Task: estimate the DD-RSH-CAM result for the H_i defect in olivine-type Al2MgS4.
Answer: (-1/+1) level relative to the valence band maximum 2.79 eV and (-1/+1) level's depth below the conduction band minimum 1.94 eV